rev-vdW-DF2 predicts that the reaction CuCl* + Al* → AlCl* + Cu* on Al/Cu-terminated θ-CuAl2(101) (remark: this method puts whole depositions too far uphill) has a ΔE_rxn (species adsorbed separately) of -0.14 eV. r2SCAN+rVV10//rev-vdW-DF2 gives Ir(acac) + O → Ir + CH3C(O)2CHC(CH3)O, all species adsorbed, on Ir(100) (acac: acetylacetonate) (remark: this method puts whole depositions too far uphill) a ΔE_rxn (species adsorbed separately) of 0.44 eV. rev-vdW-DF2//r2SCAN+rVV10 gives the etch step Cl2(g) → 2 Cl (each on 1 Ge) (Cl2 breaking its Cl-Cl bond) on bare Ge(111), with adatoms and rest atoms (2×2) (periodic slab with a lateral area of 1.66 nm²) (remark: not checked against measurements) an energy change on forming the product from the separated reactants of -3.65 eV. RPBE//rev-vdW-DF2 predicts that the reaction CH3OH* + O* → CH3O* + OH* on Ru(10-15) precovered with 8.9 O per nm² (1.35 nm² cell) (remark: not checked against measurements; the layer rearranges into a higher form than its reference, and a lower one may exist; the search may have missed a lower arrangement of the layer) has a ΔE_rxn (species adsorbed separately) of -0.36 eV. r2SCAN+rVV10//rev-vdW-DF2 gives SiCl2F* → SiCl2* + F* on Co/Si-terminated CoSi2(110) (remark: not checked against measurements) a ΔE_rxn (species adsorbed separately) of 0.29 eV. RPBE//rev-vdW-DF2 predicts that the reaction Zr(CH3C(CH2)CH3)Br3* → ZrBr3* + CH3C(CH2)CH3* on Al-terminated D023-ZrAl3(110) (remark: this method puts whole depositions too far uphill) has a ΔE_rxn (species adsorbed separately) of 0.12 eV. r2SCAN+rVV10//rev-vdW-DF2 predicts that the reaction SiClI3* → SiClI2* + I* on Mo/Si-terminated tetragonal MoSi2(110) (remark: not checked against measurements) has a ΔE_rxn (species adsorbed separately) of -0.83 eV. RPBE//rev-vdW-DF2 gives the reaction CH3CN* → CH2CN* + H* on Ni/Si-terminated NiSi(010) (axes b < a < c) (remark: not checked against measurements) a ΔE_rxn (species adsorbed separately) of 0.44 eV.